Crystal	Symmetry	System	Theory	Remark	Surface energy [J/m2]
Ti3IrRh2	P4/mmm	(101) surface, 8.4 Å film	HSE	doubtful: it includes the strain energy of another functional's geometry	2.2
hexagonal BaCu$_{2}$Si (barium copper silicide)	P6$_{3}$/mmc	(11$\bar{2}$0) slab, 10.3 Å film	GGA-PBEsol	-	1.0
TaRuGe	P-6m2	(11-20) surface, 6.4 Å film	GGA-PBEsol	-	2.5
Rh2Pd7	P-31m	(10-10) surface, 4.1 Å film	PET-MAD-S 1.6 (machine-learned potential)	-	2.1
(311)-oriented cubic intermetallic PtAg$_{3}$ surface	Pm$\bar{3}$m	6.0 Å film	optB88-vdW	doubtful: it includes the strain energy of another functional's geometry	1.4
(110)-oriented monoclinic intermetallic LaZnAl surface	C2/m	15.8 Å film	BLYP	doubtful: it includes the strain energy of another functional's geometry	1.1
(311)-oriented Cu3Au-type MnNi$_{3}$ surface	-	5.3 Å film	MEAM (force field)	-	1.9
triclinic BaIrO$_{5}$ (barium iridium oxide)	P$\bar{1}$	(010) slab, 11.6 Å film	HSE12s	doubtful: it includes the strain energy of another functional's geometry	0.3